Calculated properties

Ag₂PbZnTe₃S in Cm was studied in r2SCAN+rVV10, where its calculated electronic band gap equals 0.0 eV.
Cu₂HgGeTe₃Se in Cm was studied in r2SCAN+rVV10, where its calculated electronic band gap equals 0.0 eV.
ZrAsSe in Immm was studied in r2SCAN+rVV10, where its calculated electronic band gap equals 0.0 eV.
Ca₄MgFe₃O₈ in P4̄ was studied in r2SCAN+U, where its calculated electronic band gap equals 2.4 eV.
kochkarite (PbBi₄Te₇) was studied in HSE06+D3, where its calculated electronic band gap equals 0.7 eV. When it is measured, the band gap is 0.2 eV.
Within HSE06, pyrochlore Lu2Ti2O7 in Fd-3m is found to have a calculated electronic band gap of 4.3 eV.
Within HSE06, DyHfF₇ in P2₁ (remark: 4f levels left out) is found to have a calculated electronic band gap of 9.2 eV.
Be₈SnSi₈Sb₁₅ in C2 was studied in HSEsol, where its calculated electronic band gap equals 0.0 eV.